compound  symmetry  system  functional  remark  ¹⁷O hyperfine coupling (Axx + Ayy + Azz)/3 [MHz]  ¹⁷O dipolar hyperfine coupling T (A∥ = a_iso + 2T) [MHz]  ¹⁷O nuclear quadrupole coupling e²Qq/h [MHz]  nuclear quadrupole coupling asymmetry η  Voronoi atomic spin population ρ [electrons]  l = 0 projected spin population in the atom's PAW sphere [electrons]
α-quartz silica  #154  Si interstitial (Si_i), charge +3, spin 1/2, about C1 symmetry, nucleus: O with 3 Si at 1.71 to 1.77 Å, 1.77 Å from the atom with the most spin  hybrid DFT (HSE06)  this charge is never the stable one  -77.0  -10.3  5.91  0.08  0.067  0.008